DFT-PBEsol gives the (11$\bar{2}$0) facet of ordered Ga$_{0.5}$Al$_{0.5}$Sb (R3m) (d$_{slab}$ = 10.9 Å) a surface energy per unit area of 0.61 J m-2.
PBE+D3 gives the (010) facet of GeSi$_2$N$_4$ (P2$_1$/m) (d$_{slab}$ = 5.9 Å) (remark: doubtful: it includes the strain energy of another functional's geometry) a surface energy per unit area of 2.53 J m-2.